DFT results

## tetragonal NaAuF$_{4}$ (sodium tetrafluoroaurate) (No. 140)
r²SCAN results
quadrupole coupling size (Au): 312 MHz
highest NQR line (Au): 156 MHz

## monoclinic HgPbTlCl$_{5}$ (No. 15)
r²SCAN+rVV10 results
quadrupole coupling size (Hg): 104 MHz
highest NQR line (Hg): 53.4 MHz

## orthorhombic AuPd$_{2}$ZnO$_{6}$ (No. 65)
r²SCAN results
quadrupole coupling size (Au): 445 MHz
highest NQR line (Au): 225 MHz

## orthorhombic InAuEu (No. 62)
r²SCAN results
quadrupole coupling size (Au): 300 MHz
highest NQR line (Au): 151 MHz